DFT results

crystal	space group	system	method	remark	result
HfTi5N6	C2/m	-	r2SCAN+rVV10	-	density 7.07 g/cm³; energy above competing phases 22 meV/atom; cohesive energy 7.00 eV/atom; states at Fermi level 0.40 per eV per atom
tetragonal RbAgSn$_3$	I4mm, No. 107	neutral missing Sn atom, Sn-rich	r2SCAN+rVV10	-	formation energy 0.82 eV
bcc Au	-	(211) slab	the study of adsorption in BEEF-vdW (on RPBE's structures)	-	spread of the adsorption energy of COOH over BEEF-vdW's ensemble 0.20 eV; spread of the adsorption energy of COOH less that of HCOO over BEEF-vdW's ensemble 0.14 eV; spread of the adsorption energy of HCOO over BEEF-vdW's ensemble 0.22 eV
orthorhombic TiVIr$_2$	Cmcm, No. 63	(111) slab	r2SCAN	-	work function 4.29 eV
cubic Ba$_2$CaTeO$_6$	Fm$\bar{3}$m, No. 225	-	HSE06	-	computed band gap 5.28 eV
triclinic AgGa$_7$Si$_8$O$_{28}$	P1, No. 1	-	r2SCAN	-	formation energy -2.42 eV/atom
Th2Al3Si	Pmm2	(010) surface	r2SCAN	-	surface energy 1.22 J/m2
orthorhombic Ca$_2$Au$_3$Ga$_5$	Ibam, No. 72	(120) slab	r2SCAN	-	work function 3.99 eV
cubic perovskite SrTiO$_3$	-	Al interstitial	a hydrogen-like model (on r2SCAN's band mass)	a hydrogen-like estimate	defect's donor level, below the conduction-band bottom 0.00 eV; defect's deepest level, from the nearer band edge 0.01 eV
4H-Ge	P6$_3$/mmc, No. 194	-	HSE06	-	computed band gap 0.55 eV
orthorhombic TiCo$_2$B$_4$	Immm, No. 71	(112) slab, no spin	r2SCAN	-	surface energy 2.66 J/m2
HfZr2C3	P-3m1	-	r2SCAN	-	density 8.53 g/cm³; energy above competing phases 3 meV/atom; cohesive energy 7.79 eV/atom; states at Fermi level 0.13 per eV per atom